transition-state theory on rev-vdW-DF2//r2SCAN+rVV10 (no better than guessing on published processes) predicts that the initial uptake of bis(tert-butylimido)bis(dimethylamido)molybdenum after the inhibitor 3-hexyne (100 Pa; a full layer wherever it stays) on bare TiN(100) versus amorphous Al2O3 with 7.2 OH per nm² (precursor at 10 Pa) (remark: this method missed its lab check on sticking probabilities; first steps on ideal surfaces, not a film's selectivity; one patch of a glass that a learned potential made; the slab has a lower form; this approach missed its lab check on selectivity; uptake on TiN(100) is rough) has a log10(rate on TiN(100) / rate on Al2O3) at 150 °C of 0.2.